Computed values

Task: estimate the r2SCAN+rVV10 result for a top Y atom (originally bonded to 5 O) carrying 2 OCH3 (the surface has 2 H on its O atoms) on pristine bixbyite Y₂O₃(111) surface (cell area 1.94 nm²).
Answer: Bader charge of the Y atom 2.17 e, total Bader charge on the ligands -1.62 e, outward shift of the Y atom -0.05 Å, minimum Y-surface bond length 2.12 Å and number of surface atoms still bonded to the Y atom 3